We ran PET-MAD (a learned potential) on B hopping along Si⁰-Si³⁺-O at a Si(110)/SiO2 interface, model E (entry 2: Si-Si 2.30 Å, Si-O-Si 121°) with charge +1 and found that its reaction energy ΔE for the diffusion step is 0.814 eV and its energy barrier for the hop is 1.83 eV.
When P hopping along O-Si⁴⁺-O at a Si(001)/SiO2 interface, model A (around 21: Si-O-Si 144° and 139°) is calculated with PET-MAD (a learned potential), the reaction energy ΔE for the diffusion step is 0.398 eV and the energy barrier for the hop is 2.39 eV.
When the a-SiO₂ model A O diffusion path O→Si⁴⁺→O (site 134, θ(Si-O-Si) = 171° and 138°) is calculated with r²SCAN (VASP, on a learned potential's structure), the reaction energy ΔE for the diffusion step is 0.0136 eV and the energy barrier for the hop is 1.60 eV.
We ran PET-MAD (a learned potential) on the Si(001)/SiO₂ interface (model A, +4.5% strain) with C hopping along the O–Si⁴⁺–O segment around site 30 (Si–O–Si bond angles: 161°, 154°) and found that its reaction energy ΔE for the diffusion step is -0.475 eV and its energy barrier for the hop is 1.27 eV.